{"compound": "InGaZnO₄ quenched into the amorphous state at 270 K ps⁻¹", "system": "In atom (bonded to 6 O at 2.02 to 2.45 Å), quenched structure 3, no defects", "method": "r2SCAN with semicore states", "remark": "such values missed their lab check, which had only other elements; a learned potential made the glass", "¹¹⁵In nuclear quadrupole coupling constant (C_Q) [MHz]": 376}